First-principles data

crystal  symmetry  method  lowest direct exciton energy (G0W0+BSE) [eV]  calculated exciton binding energy E_b accounted for in the optical band gap [eV]
Ag3F6Na3O6W2  R-3  G0W0 with the Bethe-Salpeter equation (from r2SCAN)  3.37  1.20
monoclinic AlNbO4  -  G0W0 with the Bethe-Salpeter equation (from r2SCAN)  5.02  1.26